Simulation summary

With r²SCAN, we obtain for the (121) surface of Mn2GeS4 (Pnma) (ending in S over 2 S) an outer atoms move out from slab middle (S) of -0.04 Å.
Calculations on a palmierite-type strontium orthovanadate(01-15) slab (O-terminated, with 2 O beneath, from the bulk band edges) with r²SCAN yield an electron affinity of 2.99 eV.
With r2SCAN+rVV10, we obtain for the neutral point defect Va<sub>Se</sub> in Mo<sub>2</sub>SeS<sub>3</sub> (No. 187) (under selenium-rich conditions) a defect formation energy of 2.50 eV.
Calculations on the point defect In<sub>Se</sub> in In<sub>2</sub>TeSe<sub>4</sub> (No. 87) with HSE yield a transition level above valence band (+3/+2) of 0.72 eV, a transition level below conduction band (+3/+2) of 1.33 eV, a transition level above valence band (+2/+1) of 0.75 eV, a transition level below conduction band (+2/+1) of 1.30 eV, a transition level above valence band (+1/0) of 1.34 eV and a transition level below conduction band (+1/0) of 0.71 eV.